Calculated properties

| Crystal | Symmetry | System | Method | Remark | Result |
|---|---|---|---|---|---|
| clean (0001) surface of β-Si3N4 | - | C atom (bonded to 3 F and C; one of 2 alike) of intact adsorbed hexafluoroacetylacetone (enol), coverage 0.67 × 10¹⁴ cm⁻² | PBEsol ΔSCF on r2SCAN+rVV10 geometries | its lab check passed, but had no case like this; the surface is metastable, as it has a lower form; at best metastable, as a reacted form is lower | C 1s BE (vs. E_vac of the adsorbate-free surface, one-point calibration to experiment) 297.43 eV |
| interstitial H near the interface of Al2O3 on Al0.25Ga0.75N(0001) | - | 4.8 Å into the amorphous Al2O3 from interface 1, the Ga face, (0001), of Al0.25Ga0.75N against Al2O3, bonded to 1 O at charge +1, bonded to 1 Al at charge -1 | HISS | one site in one model; the same calculation in HSE06 missed its lab check | defect transition level (+1/-1) above EV of Al0.25Ga0.75N 3.72 eV |
| O vacancy near the interface of an amorphous Al2O3 layer on a MoS2 monolayer | - | 6.2 Å into the amorphous Al2O3 from interface 1, total charge 0, reaction: the O vacancy + H2 → 2 H on its cations | r2SCAN+rVV10 | one path at one site in one model; may include a change elsewhere in the stack; the H2 is bound to the site; more than one step, with one saddle converged; not checked against measurements | transition-state energy, ETS, with the bare neutral site and H2 in the gas phase as the energy zero 0.78 eV |
| C | Fd-3m | Ge on C's site next to interstitial C, charge -1, Cs symmetry | PBEsol at r2SCAN's lattice | the defect has a further local mode, which wasn't calculated | shortest C–C bond length at the defect 1.329 angstrom |